Calculated properties

According to r2SCAN+SOC, Cd$_{Zn}$ in Y$_3$Zn (space group P4/mmm) (on 1 of 8 sublattice sites) has a DOS within ~0.4 eV of E$_F$ of 1.222 states/eV per atom.
According to r2SCAN, Ca$_5$Au$_2$Sn (space group Fmmm) has a DOS within ~0.4 eV of E$_F$ of 0.594 states/eV per atom.
At the rVV10 level, As$_{S}$ (site 4 of 4) in Pt$_5$S$_4$Se$_3$Te$_3$ (space group P1) (on 1 of 8 sublattice sites) shows a DOS within ~0.4 eV of E$_F$ of 0.287 states/eV per atom.
According to r2SCAN, Cu$_2$SiSe$_3$ (space group Imm2) has a DOS within ~0.4 eV of E$_F$ of 0.114 states/eV per atom.
According to r2SCAN+rVV10+SOC, C$_{i}$[0] in Sc$_2$ZrNiCu$_2$Al$_3$ (space group Amm2) (36 atoms/cell) has a DOS within ~0.4 eV of E$_F$ of 0.562 states/eV per atom.
According to r2SCAN, CaIn$_6$Sn (space group P4/mmm) (remark: doubtful) has a DOS within ~0.4 eV of E$_F$ of 0.409 states/eV per atom.
At the r2SCAN level, URuSi (space group Pnma) (remark: doubtful: the cells may be in different spin or electronic states, so their differences needn't come from the stated change) shows a DOS within ~0.4 eV of E$_F$ of 1.400 states/eV per atom.
At the BEEF-vdW level, Pt$_5$Cu$_7$ (space group C2/m) shows a DOS within ~0.4 eV of E$_F$ of 0.627 states/eV per atom.
At the vdW-DF-C09 level, Pd$_{Nb}$ in niobium monosulfide (NbS) (space group P$\bar{3}$m1) (on 1 of 18 sublattice sites) shows a DOS within ~0.4 eV of E$_F$ of 0.567 states/eV per atom.
At the optB86b-vdW level, Ga substituting for B in AlB2-type MgB2 (space group P6/mmm) (1 in 48) shows a DOS within ~0.4 eV of E$_F$ of 0.227 states/eV per atom.
At the r2SCAN+SOC level, La2IrAgZn (space group P-1) shows a DOS within ~0.4 eV of E$_F$ of 0.651 states/eV per atom.
At the HSE06 level, TcCl3 (space group C2/m) shows a DOS within ~0.4 eV of E$_F$ of 0.082 states/eV per atom.
At the r2SCAN+SOC level, a neutral C interstitial in TiNbGaC (space group P-6m2) (32-atom cell) shows a DOS within ~0.4 eV of E$_F$ of 0.313 states/eV per atom.
According to PBEsol, Vac$_{Mn}$[0] in Mn$_2$AlSi (space group P4/mmm) (32 atoms/cell) has a DOS within ~0.4 eV of E$_F$ of 0.870 states/eV per atom, a spin polarisation of the electronic states near the Fermi level of -52.77 %, a net spin magnetization integrated over the cell of 19 Bohr magnetons and a maximum site-projected spin moment of 1.948 Bohr magnetons.
According to r2SCAN, CaZn4Si3 (space group P4/mmm) has a DOS within ~0.4 eV of E$_F$ of 0.182 states/eV per atom.
At the LDA level, W$_{Nb}$ in Ti$_3$NbN (space group R$\bar{3}$m) (on 1 of 7 sublattice sites) shows a DOS within ~0.4 eV of E$_F$ of 0.700 states/eV per atom.